Computed values

At the B3LYP-D4/C-PCM level, H$_{3}$PO$_{4}$-assisted water cleavage of the B–N bond, BN cluster model B(NH$_{2}$)(OH)-NHB(NH$_{2}$)$_{2}$, aqueous (associative pathway, 3 additional explicit waters, etchant concentration 1 mol/L) (remark: this method missed its lab check; probably overstates the barrier, as another protonated group would leave first) shows a Gibbs energy rise at 25 °C (between the two points that set ωB97M-V's barrier) of 28.8 kJ/mol.
At the B3LYP-D4/C-PCM level, H$_{3}$O⁺-mediated Si–O bond hydrolysis in Si(OSiH$_{3}$)(OH)$_{2}$–OSiH$_{3}$ (SiO$_{2}$ cluster model) in aqueous solution (no additional explicit waters, 1 M etchant, associative pathway) (remark: this method missed its lab check; with so few waters the barrier may be far off) shows a Gibbs energy rise at 25 °C (between the two points that set ωB97M-V's barrier) of 75.1 kJ/mol.